Calculated properties

S-on-O substitution near the interface between an amorphous HfO₂ overlayer and a MoS₂ monolayer, 0.9 Å into the amorphous HfO2 from interface 2, at a site bonded to 3 Hf
functional: r2SCAN+rVV10
remark: one site in one model; a metastable level in HSE06; includes a wider rearrangement of the stack; the same calculation in HSE06 missed its lab check
(+1/0) charge transition level above the VBM of monolayer MoS₂: 0.74 eV

vacant O site near the amorphous Al₂O₃/monolayer MoS₂ interface, 6.3 Å into the amorphous Al2O3 from interface 2, at a site bonded to 3 Al
functional: HSE06+D3(BJ)
remark: one site in one model; one charge is only metastable; includes a wider rearrangement of the stack; not converged with the cell's size; an unsure charge correction; a lower structure may be missing; this method missed its lab check
(+2/+1) charge transition level above the VBM of monolayer MoS₂: 4.67 eV
thermodynamic (+2/+1) charge-state transition level below the CB minimum of single-layer MoS₂: -2.55 eV
Fermi level above the amorphous Al₂O₃ VBM at which charge states +2 and +1 have equal formation energy: 5.51 eV
(+2/+1) charge transition level below the CBM of amorphous Al₂O₃: -0.07 eV